compound; symmetry; case; theory; remark; result
ordered Cs₀.₅Li₀.₅I; P4/nmm, No. 129; [001] axis strained by +3%, remaining dimensions unchanged; PET-OMat-S (machine-learned potential); -; "energy relative to the unstrained structure 2.166 meV per atom; tension-positive uniaxial stress 0.491 GPa"
IrCu8; I4/mmm; -1.5% uniaxial strain along [110]; PET-MAD-S 1.6 (machine-learned potential); -; "energy relative to the unstrained structure 0.649 meV per atom; tension-positive uniaxial stress -1.136 GPa"
kesterite Cu2ZnSnSe4; I-4; +1% biaxial strain in the (100) plane; DFT (PBEsol); -; "energy relative to the unstrained structure 0.958 meV per atom; average of the two in-plane principal stresses (tension taken as positive) 0.680 GPa"
Bi₂LaY; R3̄m, No. 166; (101̄0) plane strained biaxially by -1%; MACE-MPA-0 (machine-learned potential); -; "energy relative to the unstrained structure 1.860 meV per atom; average of the two in-plane principal stresses (tension taken as positive) -0.871 GPa"
Au₄Cs₂KRbSe₄; Imm2, No. 44; -1% uniaxial strain parallel to [100]; MACE-MPA-0 (machine-learned potential); doubtful: it relaxed to a cell whose proportions differ from the given one's by over 8%; "energy relative to the unstrained structure 0.440 meV per atom; tension-positive uniaxial stress -0.380 GPa"
BaCdOSe; P63mc; -0.75% biaxial strain in the (0001) plane; rMS-RPBEl; -; "energy relative to the unstrained structure 1.058 meV per atom; average of the two in-plane principal stresses (tension taken as positive) -0.654 GPa"
ScSeF; C2/m; +1.5% biaxial strain in the (001) plane; r²SCAN+D3(BJ); -; "energy relative to the unstrained structure 3.202 meV per atom; average of the two in-plane principal stresses (tension taken as positive) 1.923 GPa"
Rb2KTlI4; P2/m; +2.4% uniaxial strain along [100]; r2SCAN meta-GGA; -; "energy relative to the unstrained structure 0.904 meV per atom; tension-positive uniaxial stress 0.261 GPa"
ordered W₀.₂₅Mo₀.₇₅S₂; P6̄m2, No. 187; +3.38% shear deformation between [11̄00] and [0001]; vdW-DF3-opt1; -; "energy relative to the unstrained structure 1.057 meV per atom; shear stress 0.538 GPa"
stannite CdCu₂SiTe₄; I4̄2m, No. 121; +1.5% biaxial strain in (001), no Poisson relaxation; DFT (PBEsol); -; "energy relative to the unstrained structure 4.551 meV per atom; average of the two in-plane principal stresses (tension taken as positive) 1.722 GPa"
Al₂InN₄Sc; R3̄m, No. 166; (0001) plane strained biaxially by -2.4%; DFT-LDA; -; "energy relative to the unstrained structure 21.50 meV per atom; average of the two in-plane principal stresses (tension taken as positive) -14.88 GPa"
SeZn; -; +3% uniaxial strain parallel to [111]; Stillinger-Weber (force field); -; "energy relative to the unstrained structure 5.236 meV per atom; tension-positive uniaxial stress 2.567 GPa"